Calculated properties

According to rev-vdW-DF2, interstitial B inside the layer in free-standing monolayer 2H-WSe2 (remark: the same atoms are lower as another defect; not checked against measurements) has a binding energy of the free neutral atom to the sheet (positive if bound) of 3.28 eV.